DFT results

Task: estimate the r²SCAN result for a neutral O interstitial in TiAgF6 [P-1] (32-atom cell).
Answer: net spin magnetization integrated over the cell 4 Bohr magnetons and largest single-site spin moment (m_max) 0.646 Bohr magnetons

Q: What does r²SCAN give for V substituting for Pt in PtCu3 [Pm-3m] (1 in 8) (remark: doubtful)?
A: The net spin magnetization integrated over the cell is 3.374 Bohr magnetons.

Task: estimate the GGA-PBEsol result for O-site Br (site 3 of 3) in thortveitite (Sc2Si2O7) [C2/m, monoclinic] (1 out of 21).
Answer: net spin magnetization integrated over the cell 0.976 Bohr magnetons and largest single-site spin moment (m_max) 0.190 Bohr magnetons

Q: What does GGA-PBEsol give for Ti substituting for V in LuVO4 [Cmcm] (1 in 6)?
A: The net spin magnetization integrated over the cell is 0.948 Bohr magnetons and the largest single-site spin moment (m_max) is 0.177 Bohr magnetons.

Q: What does r²SCAN give for a neutral Cl interstitial in Cs2IrOCl5 [Cmcm] (36-atom cell)?
A: The net spin magnetization integrated over the cell is 7 Bohr magnetons and the largest single-site spin moment (m_max) is 0.880 Bohr magnetons.

Task: estimate the HSE result for a neutral F vacancy in Ag2IrF6 [P-31m] (27-atom cell).
Answer: net spin magnetization integrated over the cell 2 Bohr magnetons and largest single-site spin moment (m_max) 0.776 Bohr magnetons

Task: estimate the vdW-DF2 result for O-site H (5-fold site) in high-temperature hexagonal Al2BaO4 (1 out of 24).
Answer: net spin magnetization integrated over the cell 0.926 Bohr magnetons and largest single-site spin moment (m_max) 0.017 Bohr magnetons

Q: What does GGA-PBEsol give for Pb substituting for Al (site 3 of 5) in Ga2Al5Sb7 [R3m] (6.67% Pb) (remark: doubtful)?
A: The net spin magnetization integrated over the cell is 0.364 Bohr magnetons and the largest single-site spin moment (m_max) is 0.035 Bohr magnetons.

Task: estimate the r²SCAN+rVV10 result for Au substituting for In in InN [F-43m] (1 in 27).
Answer: net spin magnetization integrated over the cell 2 Bohr magnetons and largest single-site spin moment (m_max) 0.478 Bohr magnetons

Task: estimate the MS0 result for Al substituting for Mo in a sheet of MoTe2 (25% Al) (remark: doubtful: the moment doesn't fit the electron count, so bands are partly filled on this k-mesh).
Answer: net spin magnetization integrated over the cell 2 Bohr magnetons and largest single-site spin moment (m_max) 0.480 Bohr magnetons

Task: estimate the GGA-PBEsol result for vanadium-site Hf in triclinic VAg2AsO6 [P-1, triclinic] (1 out of 4).
Answer: net spin magnetization integrated over the cell 1 Bohr magnetons and largest single-site spin moment (m_max) 0.214 Bohr magnetons

Task: estimate the r²SCAN result for Hf-site Bi in monoclinic PtHfSr2O6 [C2/m, monoclinic] (1 out of 4).
Answer: net spin magnetization integrated over the cell 0.995 Bohr magnetons and largest single-site spin moment (m_max) 0.102 Bohr magnetons

Task: estimate the PBEsol0 result for Ta-site Zn in cubic TaKO3 [Pm-3m, cubic] (1 out of 8) (remark: doubtful).
Answer: net spin magnetization integrated over the cell 0.250 Bohr magnetons and largest single-site spin moment (m_max) 0.025 Bohr magnetons

Q: What does r²SCAN give for a neutral Cu-on-Co antisite in rhombohedral Sn2Co2CuAg3 [R-3m, rhombohedral] (supercell of 32 atoms) (remark: doubtful)?
A: The net spin magnetization integrated over the cell is 10.97 Bohr magnetons and the largest single-site spin moment (m_max) is 1.665 Bohr magnetons.

Q: What does DFT-LDA give for Mo-site Nb in gamma-MoNa2O4 (1 out of 4)?
A: The net spin magnetization integrated over the cell is 1 Bohr magnetons and the largest single-site spin moment (m_max) is 0.182 Bohr magnetons.

Q: What does PBEsol+D3(BJ) give for a neutral Mg vacancy (site 3 of 3) in Mg3CdZn2Se6 [Cm] (36-atom cell) (remark: doubtful: the moment doesn't fit the electron count, so bands are partly filled on this k-mesh)?
A: The net spin magnetization integrated over the cell is 1.516 Bohr magnetons and the largest single-site spin moment (m_max) is 0.161 Bohr magnetons.

Q: What does MS2 give for As-site Re (6-fold site) in monoclinic As2Se3 [C2/m, monoclinic] (1 out of 12)?
A: The net spin magnetization integrated over the cell is 2 Bohr magnetons and the largest single-site spin moment (m_max) is 1.306 Bohr magnetons.

Task: estimate the r²SCAN+D3(BJ)-ATM result for Si substituting for Al in Sc2GaAlN4 [Cm] (1 in 4).
Answer: net spin magnetization integrated over the cell 1 Bohr magnetons and largest single-site spin moment (m_max) 0.087 Bohr magnetons

Q: What does r²SCAN give for Nb-site Pb in monoclinic NbInO4 [P2/c, monoclinic] (1 out of 4)?
A: The net spin magnetization integrated over the cell is 1 Bohr magnetons and the largest single-site spin moment (m_max) is 0.133 Bohr magnetons.

Task: estimate the r²SCAN+D3(BJ) result for a neutral O vacancy defect (site 1 of 2) in orthorhombic VCa2O3 [Immm, orthorhombic] (supercell of 36 atoms).
Answer: net spin magnetization integrated over the cell 0.000 Bohr magnetons and largest single-site spin moment (m_max) 2.439 Bohr magnetons

Task: estimate the optB88-vdW result for La-site Ba in cubic La2SrO4 [Fd-3m, cubic] (1 out of 8).
Answer: net spin magnetization integrated over the cell 0.957 Bohr magnetons and largest single-site spin moment (m_max) 0.142 Bohr magnetons

Task: estimate the r²SCAN+D3(BJ) result for Li substituting for Hg (site 2 of 2) in MgHg2ZnS4 [P3m1] (1 in 8) (remark: doubtful: the moment doesn't fit the electron count, so bands are partly filled on this k-mesh).
Answer: net spin magnetization integrated over the cell 0.555 Bohr magnetons and largest single-site spin moment (m_max) 0.069 Bohr magnetons

Task: estimate the DFT-LDA result for O-site P (site 1 of 3) in monoclinic Pb2NaO6I [P21/c, monoclinic] (1 out of 24).
Answer: net spin magnetization integrated over the cell 1 Bohr magnetons and largest single-site spin moment (m_max) 0.515 Bohr magnetons

Task: estimate the r²SCAN result for I-site Te (site 1 of 2) in rhombohedral Sr2KRbI6 [R3, rhombohedral] (1 out of 18).
Answer: net spin magnetization integrated over the cell 1 Bohr magnetons and largest single-site spin moment (m_max) 0.701 Bohr magnetons

Q: What does GGA-PBEsol give for Ge-site Si (5-fold site) in triclinic Cu3Na2Ge4O12 [P-1, triclinic] (1 out of 8) (remark: not the ground state)?
A: The net spin magnetization integrated over the cell is 6 Bohr magnetons and the largest single-site spin moment (m_max) is 0.617 Bohr magnetons.

Task: estimate the r²SCAN result for Sn-site vanadium in trigonal Sn2HfBa3O9 [P-3m1, trigonal] (1 out of 6).
Answer: net spin magnetization integrated over the cell 1 Bohr magnetons and largest single-site spin moment (m_max) 0.906 Bohr magnetons

Task: estimate the GGA-PBEsol result for I-site Te in a sheet of CdI2 (1 out of 24).
Answer: net spin magnetization integrated over the cell 1 Bohr magnetons and largest single-site spin moment (m_max) 0.313 Bohr magnetons

Q: What does r²SCAN+rVV10 give for a neutral Ga vacancy defect (site 4 of 5) in rhombohedral Al2Ga5Sb7 [R3m, rhombohedral] (supercell of 42 atoms) (remark: doubtful)?
A: The net spin magnetization integrated over the cell is 1 Bohr magnetons.

Q: What does r²SCAN+D3(BJ) give for neutral Cu in an interstitial position in tetragonal AlK2H5 [P4/mmm, tetragonal] (supercell of 32 atoms)?
A: The net spin magnetization integrated over the cell is 1 Bohr magnetons and the largest single-site spin moment (m_max) is 0.031 Bohr magnetons.

Q: What does r²SCAN give for Ni-site Si in L12 InNi3 (1 out of 24) (remark: doubtful)?
A: The net spin magnetization integrated over the cell is 3.376 Bohr magnetons.

Task: estimate the LC-ωPBE result for Ti-site Mo in geikielite (TiMgO3) [R-3, rhombohedral] (1 out of 8).
Answer: net spin magnetization integrated over the cell 2 Bohr magnetons and largest single-site spin moment (m_max) 1.674 Bohr magnetons

Task: estimate the GGA-PBEsol result for Ge-site W in wurtzite-stannite ZnCu2GeS4 [Pmn21, orthorhombic] (1 out of 4).
Answer: net spin magnetization integrated over the cell 1.952 Bohr magnetons and largest single-site spin moment (m_max) 0.949 Bohr magnetons